Simulation summary

Calculations on Al on N's site in wurtzite AlN (P63mc) (charge +1, spin 3/2, about C3v symmetry, nucleus: Al with 3 N at 1.85 to 1.86 Å and 1 Al at 2.37 Å, 2.37 Å from the atom with the most spin, mean of 3 alike) with PBEsol on HSE06 geometries yield a quadrupole coupling eQVzz/h of ²⁷Al of 7.96 MHz and a net spin on the atom (in its Voronoi cell) of 0.234 electrons.
With rev-vdW-DF2, we obtain for the reaction Mo(CO)* → Mo* + CO* on Si-terminated Mo5Si3(110) a Mo-C distance in the transition state (breaking bond) of 3.97 Å, a magnitude of the transition state's imaginary frequency (rigid slab) of 36 cm-1, a net Bader charge on the adsorbate in the transition state of -0.32 e and a zero-point correction to the forward barrier of 0.01 eV.
With HSE06 on r2SCAN geometries, we obtain for an O atom (bonded to 2 In and 2 Zn; 2.97 Å from the defect) at an O vacancy (charge +2; the missing O was bonded to 3 In; nearest metals In at 2.3 Å, In at 2.6 Å, In at 2.6 Å, Zn at 2.9 Å and In at 2.9 Å) in amorphous multicomponent oxide with In, Ga and Zn cations in a mole ratio of 5:1:3 (remark: such values missed their lab check; a learned potential made the glass; the sign means little, as η is near 1) a quadrupole coupling C_Q of ¹⁷O of 1.72 MHz.
Calculations on the gas-phase dissociative electron attachment e⁻ + MoSF → MoF⁻ + S with B2GP-PLYP-D3(BJ)//ωB97X-D3(BJ) (remark: not checked against measurements; a ground state's spin is unsure) yield a thermochemical threshold energy at 0 K of 3.87 eV.